DFT results

RhAuCu$_{14}$ [Amm2] was studied in DFT-PBEsol, where its average DOS within approximately ±0.4 eV of the Fermi level equals 0.393 states/eV per atom. A Te atom occupying a S lattice site (site 7 of 8) in HfNbSn$_{2}$S$_{8}$ [P3m1] (1 in 24) was studied in HSE06+D3(BJ) (remark: doubtful: the cells may differ in a second way, such as a distortion that only some of them made, so their differences needn't come from the stated change), where its average DOS within approximately ±0.4 eV of the Fermi level equals 0.159 states/eV per atom. Within DFT-PBEsol, a P atom occupying a S lattice site in Ti$_{2}$S$_{3}$ [R$\bar{3}$] (1 in 18) is found to have an average DOS within approximately ±0.4 eV of the Fermi level of 0.569 states/eV per atom. Within DFT-PBEsol, a neutral vacant Ti site in TiTaCu [P4/nmm] (24-atom cell) is found to have an average DOS within approximately ±0.4 eV of the Fermi level of 0.907 states/eV per atom. A neutral vacant Al site in Ti$_{3}$AlC [Cmcm] (30-atom cell) was studied in MS-PBEl, where its average DOS within approximately ±0.4 eV of the Fermi level equals 0.709 states/eV per atom. Within DFT-PBEsol, Ca$_{9}$In$_{4}$N [P$\bar{1}$] is found to have an average DOS within approximately ±0.4 eV of the Fermi level of 0.688 states/eV per atom. Within DFT-HSE06, a Mg atom occupying an Al lattice site in Ti$_{2}$AlN [P6$_{3}$/mmc] (1 in 8) is found to have an average DOS within approximately ±0.4 eV of the Fermi level of 0.338 states/eV per atom. A neutral vacant N site in LaN$_{2}$ [I4/mmm] (24-atom cell) was studied in LAK, where its average DOS within approximately ±0.4 eV of the Fermi level equals 0.506 states/eV per atom. Mg$_{3}$Zr [P6$_{3}$/mmc] was studied in DFT (LDA), where its average DOS within approximately ±0.4 eV of the Fermi level equals 0.690 states/eV per atom. Within DFT-PBEsol, an Au atom occupying a Co lattice site (next to 4 Al, 4 Co and 4 Ta) in TaNbCo$_{3}$Al$_{3}$ [P4mm] (1 in 12) is found to have an average DOS within approximately ±0.4 eV of the Fermi level of 0.801 states/eV per atom, a spin polarisation near the Fermi level of -2.60 %, a total spin moment m$_{s}$ of the cell of 2.943 μB and a largest atomic spin magnetic moment of 0.422 μB. Within DFT-HSE06, AgBiTe$_{2}$ [R$\bar{3}$m] is found to have an average DOS within approximately ±0.4 eV of the Fermi level of 0.075 states/eV per atom. MgTiOs$_{2}$ [Cmmm] was studied in MS0, where its average DOS within approximately ±0.4 eV of the Fermi level equals 0.907 states/eV per atom.